First-principles data

Ge (Cmcm) / r²SCAN / bulk modulus 60 GPa [experimental value: Ge (Fd-3m): bulk modulus 75.8 GPa]
HfSn2SiO8 (Cmm2) / PET-OMAD-S (machine-learned potential) / bulk modulus 215 GPa
InAsS (P21/m) / PET-OMat-S (machine-learned potential) / bulk modulus 23 GPa
BaCdO2 (P3121) / PBEsol0+SOC / bulk modulus 83 GPa
Ta4Re (R-3m) / GGA-PBEsol / bulk modulus 241 GPa
V3ZnCu (I4mm) / GGA-PBEsol / bulk modulus 171 GPa
ordered Zn0.5Cd0.5AlI4 (P1) / HSE06+D3(BJ) / bulk modulus 13 GPa
ordered Mg0.2Cd0.8Se0.4Te0.6 (R3m) / GGA-PBEsol / bulk modulus 43 GPa
Ag2HgO4 (I41/a) / PET-OMat-S+D3(BJ) (machine-learned potential) / bulk modulus 99 GPa
Ni2PdSn (P4/mmm) / r²SCAN / bulk modulus 179 GPa
In5Cu (P-3m1) / PET-MAD-S 1.6 (machine-learned potential) / bulk modulus 44 GPa
GaAl3Sb4 (Cm) / r²SCAN / bulk modulus 55 GPa
Ta3NbMo2 (P4/mmm) / MACE-MPA-0 (machine-learned potential) / bulk modulus 233 GPa
ordered CsZnAs0.5Sb0.5 (P-6m2) / GAM / bulk modulus 20 GPa
SmYO2Br2 (Imma) / SevenNet-0 (machine-learned potential) (remark: doubtful: it relaxed to a cell whose proportions differ from the given one's by over 8%) / bulk modulus 23 GPa
Sr2MgSb2 (Cmc21) / AM05 / bulk modulus 33 GPa
Mg6PtGa2 (P-62m) / PET-OMat-S (machine-learned potential) / bulk modulus 54 GPa
CuHg2BSe4 (I-4) / GGA-PBEsol / bulk modulus 69 GPa
ordered Al0.5In0.5S (R-3m) / optB88-vdW / bulk modulus 59 GPa
ordered PbS0.25Se0.75 (Pmmm) / GGA-PBEsol / bulk modulus 55 GPa
Mg4GeSe5 (I4/m) / r²SCAN / bulk modulus 65 GPa
Y2Tl2SSe3 (P3m1) / GGA-PBEsol / bulk modulus 46 GPa
K3Na3H4F2 (Cm) / SevenNet-0 (machine-learned potential) / bulk modulus 17 GPa
ScGe2NbO6 (Amm2) / GGA-PBEsol / bulk modulus 95 GPa